[hybrid DFT (HSE06)] rhombohedral KScSe2(11-20) in R3m, t_film = 9.8 Å: ionization potential (IP) = 4.8 eV
[HISS] Li2CaAg2As2 in R-3m, (10-11) surface, 11.2 Å film: ionization potential (IP) = 3.9 eV
[DFT (PBEsol)] orthorhombic Ca3TaN3(001) in Cmcm, t_film = 7.6 Å: ionization potential (IP) = 3.2 eV
[DFT (PBEsol)] Cs2RbFeF6 in Fm-3m, (110) surface, 6.5 Å film: ionization potential (IP) = 4.9 eV